First-principles data

the silicon nitride wet-etch step in which water, aided by NH<sub>3</sub>, cleaves the Si-N bond of the model cluster Si(NHSiH<sub>3</sub>)F<sub>2</sub>-NHSiH<sub>3</sub> in aqueous solution (3 extra explicit H2O, [etchant] = 1 M, associative pathway) was studied in LC-ωPBE-D3(BJ)/SMD//B3LYP-D4 (remark: this method missed its lab check; ωB97M-V's Si-N barriers are far below those from measured etch rates), where its largest free energy barrier at 25 °C measured from the reactants or any preceding minimum equals 41.8 kJ/mol and its log10(k<sub>Eyring</sub>/s⁻¹) per bond at 25 °C with 1 mol/L etchant equals 5.5.

Si-O bond breaking by H<sub>2</sub>PO<sub>4</sub>⁻ in the water-solvated Si(CH<sub>3</sub>)<sub>2</sub>(OH)-OSi(OH)<sub>3</sub> cluster model of a low-permittivity organosilicate (3 extra explicit H2O, [etchant] = 1 M, associative pathway) was studied in LC-ωPBE-D3(BJ)/SMD//B3LYP-D4 (remark: this method missed its lab check; a lower path may exist), where its largest free energy barrier at 25 °C measured from the reactants or any preceding minimum equals 101.2 kJ/mol and its log10(k<sub>Eyring</sub>/s⁻¹) per bond at 25 °C with 1 mol/L etchant equals -4.9.

Within LC-ωPBE-D3(BJ)/SMD//B3LYP-D4, the Si etch reaction in which OH⁻(aq) accompanied by N(CH<sub>3</sub>)<sub>4</sub>⁺(aq) cleaves the Si-Si bond of the model cluster SiH<sub>2</sub>(OH)-SiH<sub>3</sub> (1 M pre-complexed etchant, +3 explicit H2O, associative route) (remark: this method missed its lab check) is found to have a largest free energy barrier at 25 °C measured from the reactants or any preceding minimum of 56.4 kJ/mol and a log10 k (Eyring, per bond, k in s⁻¹, 25 °C, 1 M preassociated etchant) of 2.9.

Within PBE0-D3(BJ)/SMD//B3LYP-D4, Si–H bond cleavage in SiH(OH)<sub>2</sub>-H by HF in aqueous solution (3 extra explicit H2O, [etchant] = 1 M, associative pathway) (remark: this method missed its lab check) is found to have a largest free energy barrier at 25 °C measured from the reactants or any preceding minimum of 59.8 kJ/mol and a log10(k<sub>Eyring</sub>/s⁻¹) per bond at 25 °C with 1 mol/L etchant of 2.3.

Within r2SCAN-D4/SMD//B3LYP-D4, aqueous-phase Si–F hydrolysis of Si(OH)<sub>3</sub>-F by H2O (6 additional explicit water molecules, pure water, associative mechanism) (remark: this method missed its lab check) is found to have a largest free energy barrier at 25 °C measured from the reactants or any preceding minimum of 60.1 kJ/mol and a log10(k<sub>Eyring</sub>/s⁻¹) per bond at 25 °C in pure water of 2.3.

the aqueous cleavage of the Si-Si bond of SiH-Si at a corner of a ten-atom cage cut from silicon and capped with H, as on a (111) face (a cluster model of silicon) by water (helped by NH3) (direct reaction in 1 M etchant without forming an adduct, 3 extra explicit solvent waters) was studied in r2SCAN-D4/SMD//B3LYP-D4 (remark: this method missed its lab check), where its largest free energy barrier at 25 °C measured from the reactants or any preceding minimum equals 73.7 kJ/mol and its log10(k<sub>Eyring</sub>/s⁻¹) per bond at 25 °C with 1 mol/L etchant equals -0.1.

Within ωB97M-V/C-PCM//B3LYP-D4, the etch reaction of Ge(GeH<sub>3</sub>)<sub>3</sub>-GeH<sub>3</sub> with N(CH<sub>3</sub>)<sub>4</sub>⁺/OH⁻ (germanium cluster model, Ge-Ge bond breaking, aqueous) (3 additional explicit water molecules, 1 M preassociated etchant, direct pathway without adduct formation) (remark: this method missed its lab check; ωB97M-V's barriers for Ge and SiGe are far above those from measured etch rates) is found to have a largest free energy barrier at 25 °C measured from the reactants or any preceding minimum of 106.9 kJ/mol and a log10 k (Eyring, per bond, k in s⁻¹, 25 °C, 1 M preassociated etchant) of -5.9.

the aqueous cleavage of the Ge-Si bond of GeH2-Si on an edge of a ten-atom cage cut from silicon and capped with H, as on a (100) face, with Si elsewhere (a cluster model of SiGe) by OH⁻ (direct reaction in 1 M etchant without forming an adduct, 3 extra explicit solvent waters) was studied in PBE0-D3(BJ)/SMD//B3LYP-D4 (remark: this method missed its lab check; ωB97M-V's barriers for Ge and SiGe are far above those from measured etch rates), where its largest free energy barrier at 25 °C measured from the reactants or any preceding minimum equals 114.0 kJ/mol and its log10(k<sub>Eyring</sub>/s⁻¹) per bond at 25 °C with 1 mol/L etchant equals -7.2.

Within LC-ωPBE-D3(BJ)/SMD//B3LYP-D4, the HF-mediated scission of the Si–O bond of Si(CF<sub>3</sub>)(OH)<sub>2</sub>-OSiH<sub>3</sub>, a cluster model of a low-κ film or a silane monolayer, in water (3 extra explicit H2O, [etchant] = 1 M, associative pathway) (remark: this method missed its lab check) is found to have a largest free energy barrier at 25 °C measured from the reactants or any preceding minimum of 33.3 kJ/mol and a log10(k<sub>Eyring</sub>/s⁻¹) per bond at 25 °C with 1 mol/L etchant of 7.0.

the cleavage of the Si–Si bond in the Si cluster model Si(SiH<sub>3</sub>)<sub>3</sub>-SiH<sub>3</sub> by aqueous NH<sub>2</sub>O⁻ (3 extra explicit H2O, [etchant] = 1 M, associative pathway) was studied in ωB97M-V/SMD//B3LYP-D4 (remark: this method missed its lab check), where its largest free energy barrier at 25 °C measured from the reactants or any preceding minimum equals 88.3 kJ/mol, its log10(k<sub>Eyring</sub>/s⁻¹) per bond at 25 °C with 1 mol/L etchant equals -2.7 and its log10 of the bimolecular Eyring rate constant per bond (L mol⁻¹ s⁻¹, 25 °C, dilute limit) equals -2.7.

Within LC-ωPBE-D3(BJ)/SMD//B3LYP-D4, the aqueous cleavage of the Si-B bond of Si(OH)3-BH3⁻ (a cluster model of boron-doped silicon) by F⁻ (3 further explicit waters, etchant at 1 mol/L, a second alternative to the lowest path found, dissociative path) (remark: this method missed its lab check; continuum solvation is poor at so high a charge) is found to have a largest free energy barrier at 25 °C measured from the reactants or any preceding minimum of 155.4 kJ/mol.

Within r2SCAN-D4/SMD//B3LYP-D4, the aqueous cleavage of the Si-O bond of SiF-O at a bridgehead of the cage Si(OSiH2O)3SiH (a cluster model of SiO2) by F⁻ (plus 3 explicit H2O, etchant conc. 1 M, proceeding associatively on a path other than the lowest found) (remark: this method missed its lab check) is found to have a largest free energy barrier at 25 °C measured from the reactants or any preceding minimum of 39.6 kJ/mol.

acid hydrolysis of the Sc–N bond in the ScN cluster model ScF<sub>2</sub>(H<sub>2</sub>O)-NHSc(OH)<sub>2</sub>(H<sub>2</sub>O) by aqueous H<sub>3</sub>O⁺ (3 extra explicit H2O, [etchant] = 1 M, hydrolysis pathway) was studied in PBE0-D3(BJ)/SMD//B3LYP-D4 (remark: this method missed its lab check; the metal has fewer neighbors than in many solids, so may react far more easily than its film; the metal may hold too few waters; ωB97M-V's barriers on metals are below measured ones; forms with a further bridge, which can be much lower, were left out), where its largest free energy barrier at 25 °C measured from the reactants or any preceding minimum equals 49.7 kJ/mol and its log10(k<sub>Eyring</sub>/s⁻¹) per bond at 25 °C with 1 mol/L etchant equals 4.1.

Si–N bond cleavage in the silicon nitride cluster model Si(OH)F<sub>2</sub>-NHSiH<sub>3</sub> by HF with H<sub>3</sub>PO<sub>4</sub> in aqueous solution (1 M pre-complexed etchant, +3 explicit H2O, associative route) was studied in PBE0-D3(BJ)/SMD//B3LYP-D4 (remark: this method missed its lab check; ωB97M-V's Si-N barriers are far below those from measured etch rates), where its largest free energy barrier at 25 °C measured from the reactants or any preceding minimum equals 37.7 kJ/mol and its log10 k (Eyring, per bond, k in s⁻¹, 25 °C, 1 M preassociated etchant) equals 6.2.

Within r2SCAN-D4/SMD//B3LYP-D4, the wet-etch step in which aqueous OH⁻ breaks the Zr-O bond of the ZrO<sub>2</sub> cluster model Zr(OH)<sub>2</sub>F-OZr(OH)<sub>3</sub> (3 extra explicit H2O, [etchant] = 1 M, hydrolysis pathway) (remark: this method missed its lab check; the metal has fewer neighbors than in many solids, so may react far more easily than its film; the metal may hold too few waters; ωB97M-V's barriers on metals are below measured ones; forms with a further bridge, which can be much lower, were left out) is found to have a largest free energy barrier at 25 °C measured from the reactants or any preceding minimum of 46.3 kJ/mol.

Within DLPNO-CCSD(T)/CBS//B3LYP-D4 plus ωB97M-V/SMD solvation, Si-H bond cleavage in SiH(CH<sub>3</sub>)<sub>2</sub>-H, a cluster model of H-rich SiC or SiCO, by aqueous OH⁻ (3 extra explicit H2O, [etchant] = 1 M, associative pathway) (remark: this method missed its lab check) is found to have a largest free energy barrier at 25 °C measured from the reactants or any preceding minimum of 83.6 kJ/mol and a log10(k<sub>Eyring</sub>/s⁻¹) per bond at 25 °C with 1 mol/L etchant of -1.8.

Within r2SCAN-D4/SMD//B3LYP-D4, the oxidation of the Ge–Ge bond in the germanium cluster model Ge(OH)<sub>3</sub>–GeH<sub>3</sub> by ClO⁻ in aqueous solution (one-step oxidation, [etchant] = 1 M, 3 extra explicit H2O) (remark: this method missed its lab check; only the oxidant's O transfer was searched, and its Cl transfer may be much faster; ωB97M-V's barriers for Ge and SiGe are far above those from measured etch rates) is found to have a largest free energy barrier at 25 °C measured from the reactants or any preceding minimum of 36.9 kJ/mol and a log10(k<sub>Eyring</sub>/s⁻¹) per bond at 25 °C with 1 mol/L etchant of 6.3.

Within ωB97M-V/C-PCM//B3LYP-D4, HF-induced splitting of GeH<sub>3</sub>-SiH<sub>3</sub> (SiGe model cluster) at its Ge–Si bond with H<sub>3</sub>O⁺ as co-reactant under aqueous conditions (3 further explicit waters, etchant at 1 mol/L, its parts already together, an alternative to the lowest path found, dissociative path) (remark: this method missed its lab check; rough, as a constrained structure stands in for a saddle; ωB97M-V's barriers for Ge and SiGe are far above those from measured etch rates) is found to have a largest free energy barrier at 25 °C measured from the reactants or any preceding minimum of 204.1 kJ/mol.

Within DLPNO-CCSD(T)/CBS//B3LYP-D4 plus ωB97M-V/SMD solvation, the cleavage of the Si–Si bond in the Si cluster model Si(SiH<sub>3</sub>)<sub>2</sub>(OH)-SiH<sub>3</sub> by NH<sub>3</sub> in water (3 extra explicit H2O, [etchant] = 1 M, direct, adduct-free alternative to the lowest pathway found) (remark: this method missed its lab check) is found to have a largest free energy barrier at 25 °C measured from the reactants or any preceding minimum of 133.5 kJ/mol.

Si(CH<sub>2</sub>Cl)(CH<sub>3</sub>)<sub>2</sub>-OSiH<sub>3</sub> (cluster model of a silylated oxide or low-k film) undergoing Si-O bond cleavage in water by HF with H<sub>3</sub>O⁺ (3 additional explicit water molecules, 1 M preassociated etchant, direct pathway without adduct formation) was studied in ωB97M-V/C-PCM//B3LYP-D4 (remark: this method missed its lab check), where its largest free energy barrier at 25 °C measured from the reactants or any preceding minimum equals 91.0 kJ/mol and its log10 k (Eyring, per bond, k in s⁻¹, 25 °C, 1 M preassociated etchant) equals -3.1.

the aqueous oxidation of the Si-Si bond of SiF3-SiH3 (a cluster model of silicon) by H2O2 with F⁻ (3 further explicit waters, etchant at 1 mol/L, its parts already together, an alternative to the lowest path found, multistep oxidation) was studied in PBE0-D3(BJ)/SMD//B3LYP-D4 (remark: this method missed its lab check), where its largest free energy barrier at 25 °C measured from the reactants or any preceding minimum equals 27.0 kJ/mol.

Si–O bond cleavage by H<sub>3</sub>PO<sub>4</sub> in the low-k organosilicate cluster model Si(CH<sub>3</sub>)(OH)<sub>2</sub>-OSiH<sub>3</sub> in aqueous solution (6 extra explicit H2O, [etchant] = 1 M, associative pathway) was studied in r2SCAN-D4/SMD//B3LYP-D4 (remark: this method missed its lab check), where its largest free energy barrier at 25 °C measured from the reactants or any preceding minimum equals 68.4 kJ/mol and its log10(k<sub>Eyring</sub>/s⁻¹) per bond at 25 °C with 1 mol/L etchant equals 0.8.

Si-Si bond cleavage by aqueous HF<sub>2</sub>⁻ in the Si(OSiH<sub>3</sub>)(SiH<sub>3</sub>)<sub>2</sub>-SiH<sub>3</sub> cluster model of silicon beneath its native oxide (3 extra explicit H2O, [etchant] = 1 M, associative pathway) was studied in r2SCAN-D4/SMD//B3LYP-D4 (remark: this method missed its lab check), where its largest free energy barrier at 25 °C measured from the reactants or any preceding minimum equals 79.5 kJ/mol and its log10(k<sub>Eyring</sub>/s⁻¹) per bond at 25 °C with 1 mol/L etchant equals -1.1.